Calculations on rock-salt LiCl (space group Fm-3m) with LDA (remark: doubtful) yield a mean electron mass of 0.42 electron masses.

With PET-OMAD-S (machine-learned potential), we obtain for epsilon-TiH2 (space group I4/mmm) (+1.12% shear strain between [001] and [110]) an energy relative to the unstrained cell of 0.099 meV/atom and a shear stress of 0.275 GPa.